Calculated properties

| formula | symmetry | case | theory | remark | result |
|---|---|---|---|---|---|
| Sr-Ir-Zn-Sn compound Sr2Ir4ZnSn3 | #115 | neutral missing Ir atom (v_Ir) (site 2 of 3), 30-atom cell, chemical potentials of the pure elements | r²SCAN | - | E_form 0.74 eV |
| ordered Hf1.5Ti0.5N | #38 | neutral missing Hf atom (v_Hf) (site 1 of 2), 24-atom cell, chemical potentials of the pure elements | MS1 | doubtful: it includes the strain energy of another functional's geometry | E_form 3.46 eV |
| Cd2GeSe4 | #82 | neutral antisite Cd on the Ge sublattice (Cd_Ge), 35 atoms per supercell | r²SCAN | doubtful: the moment doesn't fit the electron count, so bands are partly filled on this k-mesh | net spin magnetic moment per cell 1.571 μ_B; largest single-site spin moment (m_max) 0.170 μ_B |
| CaLu2Po4 | #10 | - | AM05 | - | computed widest DOS gap near the Fermi level EF 0.336 eV; computed energy gap between occupied and unoccupied states 0.336 eV |
| Al2BNAsP | #8 | - | PET-OMAD-S (machine-learned potential) | - | volume 14.5 Å3/atom |
| Rb2VCl3F(100) slab | #71 | 8.4 Å slab | r²SCAN | not the ground state | largest single-site spin moment (m_max) 2.336 μ_B |
| Ca3MoO6 (calcium molybdenum oxide) | #148 | - | r²SCAN | - | electron band mass 1.83 m0 |
| La-Ce-Pt-In compound LaCePt8In2 | #115 | - | r²SCAN+rVV10 | - | density of states within about 0.4 eV of the Fermi energy 0.906 states/eV per atom; formation energy referenced to the F-43m phases of CePt4In and LaPt4In 2.854 meV per atom |
| DyNi2P2 (dysprosium nickel phosphide) | #139 | - | WC | - | density of states within about 0.2 eV of the Fermi energy 3.222 states/eV per atom; near-EF spin polarization -89.67 %; largest single-site spin moment (m_max) 4.727 μ_B |
| La4SnSe3 (lanthanum tin selenide) | #139 | substitutional Sb impurity at the Sn site (Sb_Sn), on 1 of 4 sublattice sites | r²SCAN | - | substitution energy E_sub -0.93 eV |
| Ba2Ru3O10 | C2/m | - | PBEsol+DMFT | - | largest lasting magnetic moment of any d shell in the paramagnetic regime 0.543 μ_B; max. instantaneous d moment 1.741 μ_B; quasiparticle mass enhancement 1.501 |
| Cs4BaSrCd2As4 | #121 | - | rMS-RPBEl | - | hole effective mass (harmonic mean over directions) 3.719 m0 |
| InGa2AlO6 | C2/c | - | GGA-PBEsol | without LO-TO splitting | ω_max(Γ) 738 cm⁻¹ |
| HfTi5Nb2N8 (hafnium titanium niobium nitride) | #139 | neutral missing N atom (v_N) (next to 1 Hf, 2 Nb and 3 Ti), 32 atoms per supercell | r²SCAN+SOC | - | density of states within about 0.4 eV of the Fermi energy 0.440 states/eV per atom |
| CuCd2GaSe4 (copper cadmium gallium selenide) | #42 | - | GGA-PBEsol | - | volume 24.7 Å3/atom |
| Ru-Rh-Al compound RuRh2Al3 | #123 | substitutional In impurity at the Al site (In_Al) (8-fold site), on 1 of 12 sublattice sites | HSEsol | - | density of states within about 0.4 eV of the Fermi energy 0.188 states/eV per atom |
| CaNi2P2O8 | #148 | - | HSE | - | computed widest DOS gap near the Fermi level EF 5.643 eV; computed energy gap between occupied and unoccupied states 5.643 eV; largest single-site spin moment (m_max) 1.757 μ_B |
| orthorhombic BaGeO3(100) slab | - | 4.6 Å slab | r²SCAN | - | E_vac − E_CBM 1.41 eV |
| padmaite (PdBiSe) | - | neutral interstitial H (H_i), 24 atoms per supercell | AM05 | - | density of states within about 0.4 eV of the Fermi energy 0.398 states/eV per atom |
| BaCo2F6 (barium cobalt fluoride) | #162 | (11-20)-oriented surface, 10.6 Å slab | HISS | - | E_vac − E_CBM 1.65 eV |
| Sn3Ge6Si14P | #1 | dopants close together | r²SCAN | doubtful | binding energy Eb of the defect pair (negative for attraction) 0.768 eV |
| Hf-Ta-Nb compound HfTa2Nb2 | #166 | (0001)-oriented surface, 9.5 Å slab | PET-MAD-S 1.6 (machine-learned potential) | - | γ_surf 2.77 J/m2 |
| LiBaSb (lithium barium antimonide) | #194 | neutral missing Li atom (v_Li), 24-atom cell, chemical potentials of the pure elements | HSE | doubtful: it includes the strain energy of another functional's geometry | E_form 1.83 eV |
| Ca-Mg-Sc-Zn compound CaMgSc2Zn4 | #166 | neutral antisite Sc on the Zn sublattice (Sc_Zn) (next to 3 Ca, 1 Mg, 4 Sc and 6 Zn), 32 atoms per supercell | LDA | - | density of states within about 0.4 eV of the Fermi energy 0.672 states/eV per atom |
| Pt2ZnGa2 | P4/mbm | - | HSE | - | computed electronic band gap 0.00 eV |
| Sc-Ru-Pd compound Sc2RuPd | #123 | - | r²SCAN+SOC | - | volume 17.0 Å3/atom |
| Sr2PdCuAs2 (strontium palladium copper arsenide) | #187 | neutral antisite Cu on the Pd sublattice (Cu_Pd), 24 atoms per supercell | HSEsol | - | density of states within about 0.4 eV of the Fermi energy 0.133 states/eV per atom |
| Zr-Ga-Al compound ZrGaAl | #62 | neutral Zr interstitial (Zr_i), 24 atoms per supercell | LDA | - | density of states within about 0.4 eV of the Fermi energy 0.451 states/eV per atom |
| Na2IrO4 (sodium iridium oxide) | #12 | - | MACE-MPA-0 (machine-learned potential) | - | formation energy -1.27 eV/atom |
| LaYAuSi3 | Fmmm | Cd substituting for Au, 1 in 4 | vdW-DF-C09 | - | density of states within about 0.4 eV of the Fermi energy 0.353 states/eV per atom |
| TaV5W4 | P4/mmm | - | PET-MAD-S 1.6 (machine-learned potential) | - | elastic stiffness c44 61.98 GPa; Poisson's ratio (Voigt–Reuss–Hill average) 0.340; aggregate compressional wave velocity VP 4.703 km s⁻¹; vt (polycrystal) 2.317 km s⁻¹; Debye temperature (elastic) 315.0 K |
| ordered Zr1.5Ti1.5Au | #25 | neutral missing Au atom (v_Au) (site 2 of 2), 32-atom cell, chemical potentials of the pure elements | LDA | doubtful: it includes the strain energy of another functional's geometry | E_form 4.46 eV |